With HSE06, we obtain for a substitutional F impurity at the Se site (F_{Se}) in MoWSe₂S₂ (P6̄m2) an E(+/0) - E_VBM of 0.82 eV and an E_CBM - E(+/0) of 0.44 eV. With r2SCAN, we obtain for the (100) surface of LiInNb3Cl9 (P-1) (ending in Li over In) a specific surface energy of 0.1 J/m2. With r2SCAN, we obtain for the (0001) TiBaSi₃O₉ surface (P6̄c2) (terminated by a half layer of BaTi, with 3 O beneath) a specific surface energy of 1.7 J/m2. With r2SCAN, we obtain for a dilute Sc solute in L12 Mn3Ge (Pm-3m) (remark: it replaces Mn; with a chemical potential of -0.05 eV for the replaced atom) an enthalpy of solution from the pure element of -0.24 eV. With r2SCAN, we obtain for TaSc₅N₆ (C2/m) an enthalpy of formation of -2.1 eV/atom. With r2SCAN, we obtain for a complex of a substitutional Cl impurity at the O site and a substitutional Si impurity at the Ga site (Cl_{O}–Si_{Ga}) in monoclinic gallium sesquioxide (remark: at or just beyond a band edge in HSE06) an E(2+/0) - E_VBM of 3.50 eV. With HSE06, we obtain for the (21̄1̄12) SrMnSe₂O₈ surface (R3̄) (terminated by 2 O (out of SrMnSe₂O₈), with SrMnSe₂O₆ (out of SrMnSe₂O₈) and SrMnSe₂O₈ beneath, from the bulk band edges) an ionisation energy of 7.8 eV. With HSE06 on a learned potential's paths, we obtain for Ag vacancy hopping in AgGaTe₂ (silver gallium ditelluride) (I4̄2d) (ion charge: 1, path: the easiest) an activation barrier for hopping of 0.59 eV.